At the r2SCAN+SOC level, Ag3Au5 [No. 38] shows a formation energy from the elements of -0.06 eV/atom.